Computed values

Within PBEsol, Ta3Ge2Si4 [Fmm2] is found to have an electronic density of states near the Fermi level (within about 0.2 eV) of 0.267 states/eV per atom. Within LDA, Mo₂RhNiAl₄ [R-3m] (P = 8 GPa) is found to have an electronic density of states near the Fermi level (within about 0.2 eV) of 1.024 states/eV per atom. Within PBEsol, BaAl₂ [Fd-3m] (keeping the CaAl₂ lattice) is found to have an electronic density of states near the Fermi level (within about 0.2 eV) of 0.498 states/eV per atom, a Voigt–Reuss–Hill shear modulus of 51.58 GPa, a modulus of elasticity (Hill average) of 129.3 GPa, a c11 of 154.1 GPa, a c12 of 54.12 GPa and a c44 of 52.68 GPa. AuZn3 [Pm-3m] (on the lattice of AuCu3) was studied in rSCAN (remark: doubtful), where its electronic density of states near the Fermi level (within about 0.2 eV) equals 0.197 states/eV per atom. Fe5Co [P-3m1] was studied in PBE, where its electronic density of states near the Fermi level (within about 0.2 eV) equals 1.409 states/eV per atom, its spin polarization near E_F equals 9.53 % and its largest local spin magnetic moment μ_spin equals 2.178 μB. Ti5C2N3 [R-3m] was studied in LDA, where its electronic density of states near the Fermi level (within about 0.2 eV) equals 0.305 states/eV per atom. Within r2SCAN, ThCu₂Sn₂ [P4/nmm] is found to have an electronic density of states near the Fermi level (within about 0.2 eV) of 0.253 states/eV per atom. AgOsCa₂O₆ [Fm-3m] was studied in rVV10, where its electronic density of states near the Fermi level (within about 0.2 eV) equals 0.762 states/eV per atom, its spin polarization near E_F equals 65.49 % and its largest local spin magnetic moment μ_spin equals 0.580 μB. Within PBE, VNbO₄ [Cmmm] (ε_[100] = -3%, uniaxial) is found to have an electronic density of states near the Fermi level (within about 0.2 eV) of 0.680 states/eV per atom, a spin polarization near E_F of 86.71 % and a largest local spin magnetic moment μ_spin of 1.266 μB. Within LDA, CuO [P4₂/mmc] is found to have an electronic density of states near the Fermi level (within about 0.2 eV) of 0.559 states/eV per atom and a mean magnitude of the group velocity on the Fermi surface of 2.982 10⁵ m/s. Within r2SCAN, NbWCo₆ [P-6m2] (without spin polarization) is found to have an electronic density of states near the Fermi level (within about 0.2 eV) of 0.968 states/eV per atom. Within PBEsol, MnP-type NiGe is found to have an electronic density of states near the Fermi level (within about 0.2 eV) of 0.297 states/eV per atom.